[PBEsol ΔSCF on r2SCAN+rVV10 geometries] hydroxylated monoclinic ZrO2(-111), with 4.5 bridging OH per nm², O atom (in C12H10Co2O6; bonded to C, and to Zr of the surface) of reacted dicobalt hexacarbonyl tert-butylacetylene (rearranged), coverage 0.75 per nm² (remark: not checked against measurements; other products may be lower): core-level O 1s binding-energy shift (relative to O bonded to C in gaseous CCTBA) = -3.09 eV
[r2SCAN ΔSCF] amorphous indium gallium zinc oxide with an atomic ratio of In:Ga:Zn = 5:1:6, O atom (neighbours Zn at 1.93 Å (which has 4 O), Zn at 1.94 Å (4 O), Ga at 2.02 Å (5 O), In at 2.25 Å (6 O)), defect-free, quenched sample 6 (remark: not checked against measurements; a learned potential made the glass): core-electron binding energy shift ΔCEBE of O 1s from the O mean in the defect-free film = -0.15 eV
[RPBE ΔSCF on r2SCAN+rVV10 geometries] bare Al(111), O atom (in C5H7O2; bonded to C, and to Al of the surface; one of 2 alike) of the adsorbed product of the step Cu(acac)2 → Cu(acac)* + acac*, coverage 0.91 per nm² (remark: not checked against measurements; the product may have lower forms): shift in O 1s core ionisation energy (binding energy plus adsorbate-free surface work function) relative to oxygen attached to 2 H in H2O gas = -4.28 eV
[LAK ΔSCF on r2SCAN geometries] amorphous indium gallium zinc oxide with an atomic ratio of In:Ga:Zn = 1:3:2, O atom (of those within 4 Å) whose 1s level changes most at an O vacancy (charge +2) (remark: not checked against measurements; a learned potential made the glass; without the cell's charged background, about 0.2 eV higher per unit of positive charge; some sites include a lasting rearrangement of the glass): site-averaged O 1s CLS in 1 In + 2 Ga + 1 Zn coordination (6 sites, site BE minus mean O BE in the defect-free film) = 0.64 eV, site-averaged O 1s CLS in 1 In + 1 Ga + 1 Zn coordination (3 sites, site BE minus mean O BE in the defect-free film) = -0.05 eV, site-averaged O 1s CLS in 1 In + 1 Ga + 2 Zn coordination (3 sites, site BE minus mean O BE in the defect-free film) = 0.59 eV